Calculated properties

Q: What does DFT (r2SCAN) give for Sc$_3$CrAl$_3$Si$_2$ in P$\bar{6}$2m?
A: The absolute value of the nuclear quadrupole coupling constant of chromium is 9.66 MHz, the highest-frequency Cr NQR line is 4.84 MHz, the EFG V$_{zz}$ (Al) is -2.00 ×10²¹ V/m², the quadrupole asymmetry parameter for aluminum is 0.73, the absolute value of the nuclear quadrupole coupling constant of aluminum is 7.07 MHz and the highest-frequency Al NQR line is 1.96 MHz.

Q: What does DFT (r2SCAN) give for NiCu5Ga2 in Pbam?
A: The absolute value of the nuclear quadrupole coupling constant of gallium is 6.28 MHz and the highest-frequency Ga NQR line is 3.15 MHz.

Task: estimate the DFT (r2SCAN) result for Mn2CrSe4 in P-1.
Answer: absolute value of the nuclear quadrupole coupling constant of chromium 3.50 MHz and highest-frequency Cr NQR line 1.95 MHz

Task: estimate the r²SCAN+U result for Cs$_2$NaPuCl$_6$ in I4/m.
Answer: absolute value of the nuclear quadrupole coupling constant of sodium 0.013 MHz and highest-frequency Na NQR line 0.007 MHz